DFT results

| formula | case | method | remark | ¹⁷O quadrupole coupling constant (C_Q) [MHz] | asymmetry parameter η of the electric field gradient tensor |
|---|---|---|---|---|---|
| a-InGaZnO4 model prepared by cooling at 3 K/ps | O atom (bonded to 1 In, 2 Ga and 1 Zn; 2.73 Å from the defect) at an O vacancy (charge +2; the missing O was bonded to 2 Ga and 1 Zn; nearest metals Ga at 1.9 Å, Ga at 2.0 Å, Zn at 2.7 Å, Zn at 2.8 Å and Zn at 3.2 Å) | r²SCAN | such values missed their lab check; a learned potential made the glass | 2.22 | 0.69 |